Computed values

compound; space group; system; theory; remark; result; observed
Mg2Au3SbO6; C2/m; -; HSE; -; volume 13.0 Å³ per atom; -
Er8WMo7O24; P1; neutral molybdenum vacancy defect; r²SCAN+U; 4f moments left out; total magnetic moment change ΔM upon vacancy formation 0.00 μ_B; -
W2AlB2; P4/mbm; -; r²SCAN; -; volume 10.8 Å³ per atom; -
Ba2TiTaO6; Fm-3m; (210) face; r²SCAN; -; vacuum work function 1.74 eV; -
La15RuO16Se4S8; Pmm2; (101) surface; r²SCAN; -; surface formation energy 0.77 J m-2; -
Tm2InSi2; P4/mbm; -; r²SCAN; -; "calculated density 8.16 g cm⁻³; E_compound − E_competing phases 16 meV per atom; DOS at the Fermi level 0.29 per eV per atom"; -
LiMgZnInO4; I-4m2; -; r²SCAN; -; volume 10.0 Å³ per atom; -
SnSe2; I4_1/acd; -; HSE; -; calculated direct gap E_g^dir 1.75 eV; SnSe2 (CdI2 type, P-3m1): smallest direct gap 1.97 eV (single crystal, 77 K, allowed direct transitions, optical absorption edge)
Na2ZnSiSe4; I-42m; -; HSE; -; calculated direct gap E_g^dir 2.98 eV; -
ZrOS; P213; -; r²SCAN; -; "modulus of rigidity (G) 58 GPa; Young modulus 154 GPa"; -
La3IrSb5; P63/mcm; -; r²SCAN+rVV10; -; "calculated density 8.24 g cm⁻³; E_compound − E_competing phases 211 meV per atom; cohesion energy 4.75 eV per atom; DOS at the Fermi level 0.44 per eV per atom"; -
CsSc22C17; P-1; -; r²SCAN; -; B_0 109 GPa; -
Mo2P; P2_1/m; (011) face; RPBE; -; nitrogen adsorption energy calculated with the RPBE functional -0.71 eV; -
Ni4Ga2Ge5; R3m; -; r²SCAN; -; "calculated density 7.62 g cm⁻³; E_compound − E_competing phases 57 meV per atom; cohesion energy 4.16 eV per atom; DOS at the Fermi level 0.35 per eV per atom"; -
KSc2Ti2B6O2; P-3m1; -; r²SCAN; -; "fraction of the Wulff shape covered by the predominant {hkl} family 77 %; elongation of the equilibrium crystal habit 1"; -
LiCuSi2B12; P-1; (100) face; r²SCAN; -; surface formation energy 1.96 J m-2; -
K2S2; P-62m; -; HSE; -; calculated VBM–CBM gap 2.57 eV; -
Ba3GeO; Im-3; -; r²SCAN+rVV10; -; volume 30.6 Å³ per atom; -
half-Heusler ZrPtSn; -; -; r²SCAN+rVV10; -; volume 21.4 Å³ per atom; -
LiTe; Pmmn; -; r²SCAN+D4; -; "calculated density 4.27 g cm⁻³; DOS at the Fermi level 0.567 per eV per atom"; -
Na8Al6Si6O24S; P23; -; HSE; -; calculated VBM–CBM gap 4.28 eV; -
Na3YI2Br4; P2_1/c; (010) face; r²SCAN; -; surface formation energy 0.16 J m-2; -
Pd2AuIn; I4/mmm; (111) face; r²SCAN; -; vacuum work function 4.48 eV; -
MgHfIr2; Fm-3m; (110) face; r²SCAN; -; vacuum work function 4.44 eV; -
ZnGa2SnN4; Pmn2_1; -; DD-r²SCANH with spin-orbit coupling; -; calculated VBM–CBM gap 2.38 eV; -
CsNa2Ba2H5Br2; I4/mmm; -; r²SCAN; -; "modulus of rigidity (G) 17 GPa; Young modulus 41 GPa"; -
Ag2HgI4; P2/m; (010) face; r²SCAN+rVV10; -; surface formation energy 0.21 J m-2; -
Ta2FeOsAl2; Cmcm; -; r²SCAN, from the Fermi surface; -; mean plasma frequency 2.41 eV; -
ZnAs2O4; P4_2/mbc; -; HSE; -; total magnetic moment per atom 0.00 μB per atom; -
CaUZr22O24N16; Pm; -; r²SCANh; -; volume 14.4 Å³ per atom; -
Al23Ge6RuO48; Pm; -; r²SCAN; the magnetic order is undecided; "maximum atomic magnetic moment μ_max 2.67 μ_B; J_s 0.07 T; magnetic energy difference ΔE = E_other − E_FM (lowest-energy other order) 0.0 meV per magnetic atom"; -
As3Se2; R-3m; (01-15) surface; vdW-DF-cx; -; surface formation energy 0.36 J m-2; -